Calculated properties

- Ag1.125Cu1.875PS4 [Pmn2_1, #31], random mixed crystal: HSE06 hybrid DFT computed band gap with spin-orbit coupling 2.30 eV, computed least direct gap 2.38 eV, computed gap bowing 0.40 eV
- Ca2SnO4 [Imma, #74], O vacancy, Wyckoff site 8h, x = 0, y = 0.04, z = 0.25: r²SCAN with HSE06 band edges (remark: further charges may be stable) emission width at 300 K (hole capture at charge +1) 0.65 eV
- SrSn3Se4 (110) surface [Cmmm, #65], outermost layer half a plane of Sn, subsurface 2 Se: r²SCAN+rVV10 outer atoms move out from slab middle (Sn) -0.29 Å
- BaTi2O5 [Pnma], O vacancy, site 4c at 0.27 0.25 0.72, in the growth that favours it most: r²SCAN with HSE06 band edges (remark: further charges may be stable) formation energy with Fermi level in mid gap -1.31 eV